With DFT-HSE06, we obtain for the point defect Sr_Ba in tetragonal perovskite barium titanium oxide (12.5% Sr) a calculated largest eigenvalue gap in the neighborhood of the Fermi level of 3.375 eV and a calculated highest occupied to lowest unoccupied eigenvalue gap of 3.375 eV. Measurements on undoped BaTiO3 (tetragonal, P4mm) find a band gap of 3.3 eV.